S randomly substituted for Rh in Rh in Fm-3m, no. 225 (12.0 for every 100 atomic sites of the perfect crystal) was studied in GGA-PBEsol (remark: many defects may have changed form on relaxing; not fully relaxed), where its shortest distance from S to the nearest S equals 2.98 Å, its shortest distance from S to the nearest Rh equals 2.24 Å and its shortest distance from Rh to the nearest Rh equals 2.48 Å.